| Compound | Space group | Theory | Result |
|---|---|---|---|
| Bi2YSr | R-3m, rhombohedral | r²SCAN+rVV10 | closest Y–Bi contact distance 3.16 Å; closest Sr–Bi contact distance 3.38 Å |
| Au6HfSc | Pmm2, orthorhombic | r2SCAN | average Bader volume per Sc atom 10.2 Å3; average Bader volume per Hf atom 12.7 Å3; average Bader volume per Au atom 20.1 Å3 |
| ULi2Se3 | C2/m, monoclinic | r2SCAN | ωp 0.49 eV; RMS Fermi velocity 1.25 ×10⁵ m/s; ρ·λ 282 ×10⁻¹⁶ Ω m²; minimum plasma energy ħω_p 0.20 eV; maximum plasma frequency 0.74 eV; product of bulk resistivity and mean free path (ρ0λ) along the optimal axis 134 ×10⁻¹⁶ Ω m² |
| NaRb2Cs3Cl6 | C2/m, monoclinic | r²SCAN + SOC | energy separation of the spin-split valence bands 0.00 meV; spin-splitting parameter α of the valence band 0.00 eV Å; conduction band spin-splitting energy 0.00 meV; spin-splitting coefficient αCB 0.00 eV Å |
| Ca2IrGa6 | C2/m | r2SCAN | closest Ir–Ga contact distance 2.53 Å; closest Ca–Ga contact distance 3.02 Å |
| Rh2Zr6N | C2/m, monoclinic | r2SCAN | zirconium 4d density of states at the Fermi energy per eV per zirconium atom 0.98; rhodium 4d density of states at the Fermi energy per eV per rhodium atom 0.43; nitrogen 2p density of states at the Fermi energy per eV per nitrogen atom 0.073 |
| Au3Ag2Pd3 | Immm, orthorhombic | r2SCAN | average Bader volume per Pd atom 15.6 Å3; average Bader volume per Ag atom 15.4 Å3; average Bader volume per Au atom 17.8 Å3 |
| C15H16N2O | Cc | r²SCAN+rVV10 | splitting of the top two valence bands 0.26 eV |